{"formula": "Sc6PtTe2", "sg": "P-62m", "case": "(10-10)-oriented surface, 6.7 Å film", "xc": "DFT (PBEsol)", "surface energy per unit area [J m⁻²]": 1.0}
{"formula": "ordered Hf0.2Ti0.8C", "sg": "C2/m", "case": "(100)-oriented surface, 8.9 Å film", "xc": "DFT (r2SCAN)", "surface energy per unit area [J m⁻²]": 4.1}
{"formula": "TiPt7", "sg": "I4/mmm", "case": "(100) surface, 3.9 Å film", "xc": "DFT (r2SCAN)", "surface energy per unit area [J m⁻²]": 2.2}
{"formula": "CaHgI2", "sg": "R-3m", "case": "(11-20)-oriented surface, 15.4 Å film", "xc": "r2SCAN+SOC", "remark": "doubtful: it includes the strain energy of another functional's geometry", "surface energy per unit area [J m⁻²]": 0.2}
{"formula": "LaPtPdIn", "sg": "P63mc", "case": "(10-10)-oriented surface, 4.0 Å film", "xc": "r2SCAN+SOC", "surface energy per unit area [J m⁻²]": 1.4}
{"formula": "Rb4OBr2", "sg": "I4/mmm", "case": "(001)-oriented surface, 8.5 Å film", "xc": "DFT (r2SCAN)", "surface energy per unit area [J m⁻²]": 0.1}
{"formula": "CoPt3", "sg": "P4/mmm", "case": "(110)-oriented surface, 3.8 Å film", "xc": "MEAM (force field)", "surface energy per unit area [J m⁻²]": 2.3}
{"formula": "Sc4Au2CuGa", "sg": "R-3m", "case": "(11-20)-oriented surface, 7.0 Å film", "xc": "DFT (r2SCAN)", "surface energy per unit area [J m⁻²]": 1.3}
{"formula": "orthorhombic platinum monosilicide", "sg": "Pnma", "case": "(110)-oriented surface, 4.5 Å film", "xc": "hybrid DFT (HSE06)", "remark": "doubtful: it includes the strain energy of another functional's geometry", "surface energy per unit area [J m⁻²]": 1.6}
{"formula": "SrPtZn", "sg": "Pnma", "case": "(010) surface, 6.7 Å film", "xc": "AM05", "surface energy per unit area [J m⁻²]": 1.1}
{"formula": "Hf3ZrC2N2", "sg": "R3m", "case": "(11-20)-oriented surface, 6.5 Å film", "xc": "DFT (r2SCAN)", "surface energy per unit area [J m⁻²]": 3.4}
{"formula": "Nb3WCN3", "sg": "P3m1", "case": "(11-20)-oriented surface, 4.4 Å film", "xc": "DFT (r2SCAN)", "surface energy per unit area [J m⁻²]": 3.3}
{"formula": "Cd4HgS4Se", "sg": "R3m", "case": "(11-20)-oriented surface, 6.2 Å film", "xc": "N12", "remark": "doubtful: it includes the strain energy of another functional's geometry", "surface energy per unit area [J m⁻²]": 0.3}
{"formula": "SrBi2O6", "sg": "P-31m", "case": "(11-20)-oriented surface, 11.2 Å film", "xc": "optB88-vdW", "remark": "doubtful: it includes the strain energy of another functional's geometry", "surface energy per unit area [J m⁻²]": 1.1}
{"formula": "AcTlSe2", "sg": "R-3m", "case": "(11-20)-oriented surface, 13.5 Å film", "xc": "DFT (r2SCAN)", "surface energy per unit area [J m⁻²]": 0.6}
{"formula": "La2Pd2SiAs", "sg": "P-6m2", "case": "(11-20)-oriented surface, 4.3 Å film", "xc": "optPBE-vdW", "remark": "doubtful: it includes the strain energy of another functional's geometry", "surface energy per unit area [J m⁻²]": 1.2}
{"formula": "YScInN3", "sg": "P4/nmm", "case": "(100)-oriented surface, 9.9 Å film", "xc": "DFT (r2SCAN)", "surface energy per unit area [J m⁻²]": 2.1}
{"formula": "TiTaNbIr", "sg": "F-43m", "case": "(110)-oriented surface, 6.7 Å film", "xc": "SevenNet-0 (machine-learned potential)", "surface energy per unit area [J m⁻²]": 2.0}
{"formula": "PdNiP", "sg": "P4/nmm", "case": "(100)-oriented surface, 14.3 Å film", "xc": "DFT-LDA", "remark": "doubtful: it includes the strain energy of another functional's geometry", "surface energy per unit area [J m⁻²]": 1.1}
{"formula": "Fe3Co2Pd", "sg": "P4/mmm", "case": "(110)-oriented surface, 7.7 Å film", "xc": "optB88-vdW", "remark": "doubtful: it includes the strain energy of another functional's geometry", "surface energy per unit area [J m⁻²]": 2.4}
{"formula": "AgAl3", "sg": "P4/nmm", "case": "(001) surface, 15.8 Å film", "xc": "hybrid DFT (HSE06)", "remark": "doubtful: it includes the strain energy of another functional's geometry", "surface energy per unit area [J m⁻²]": 1.2}
{"formula": "BeCdZnTe3", "sg": "P3m1", "case": "(11-20)-oriented surface, 8.5 Å film", "xc": "hybrid DFT (HSE06)", "surface energy per unit area [J m⁻²]": 0.2}
{"formula": "WTiO4", "sg": "P21", "case": "(001)-oriented surface, 5.1 Å film", "xc": "hybrid DFT (HSE06)", "remark": "doubtful: it includes the strain energy of another functional's geometry", "surface energy per unit area [J m⁻²]": 1.2}
{"formula": "InGaTe3", "sg": "P21/c", "case": "(001)-oriented surface, 16.6 Å film", "xc": "MACE-MPA-0 (machine-learned potential)", "surface energy per unit area [J m⁻²]": 0.2}
{"formula": "Ba4LaO5", "sg": "I4", "case": "(100)-oriented surface, 17.1 Å film", "xc": "hybrid DFT (HSE06)", "remark": "doubtful: it includes the strain energy of another functional's geometry", "surface energy per unit area [J m⁻²]": 0.4}
{"formula": "CuI2Br", "sg": "P21/m", "case": "(001) surface, 10.3 Å film", "xc": "PET-MAD-S 1.6 (machine-learned potential)", "surface energy per unit area [J m⁻²]": 0.2}
{"formula": "PdAg2", "sg": "Pnma", "case": "(001)-oriented surface, 13.6 Å film", "xc": "DFT (PBEsol)", "surface energy per unit area [J m⁻²]": 1.3}
{"formula": "Ca5Zn4Ge", "sg": "P4/mmm", "case": "(110)-oriented surface, 10.1 Å film", "xc": "HSEsol", "remark": "doubtful: it includes the strain energy of another functional's geometry", "surface energy per unit area [J m⁻²]": 0.7}
{"formula": "La3Ir2PtSn3", "sg": "P-62m", "case": "(10-10) surface, 6.5 Å film", "xc": "DFT (r2SCAN)", "surface energy per unit area [J m⁻²]": 1.1}
{"formula": "ZrTi4Mn", "sg": "C2/m", "case": "(010)-oriented surface, 8.9 Å film", "xc": "hybrid DFT (HSE06)", "remark": "doubtful: it includes the strain energy of another functional's geometry", "surface energy per unit area [J m⁻²]": 2.2}
{"formula": "Ir4Ni", "sg": "R-3m", "case": "(10-11) surface, 9.3 Å film", "xc": "DFT (PBEsol)", "surface energy per unit area [J m⁻²]": 3.2}
{"formula": "Zr5AlPb2", "sg": "I4/mcm", "case": "(101)-oriented surface, 9.9 Å film", "xc": "hybrid DFT (HSE06)", "remark": "doubtful: it includes the strain energy of another functional's geometry", "surface energy per unit area [J m⁻²]": 1.6}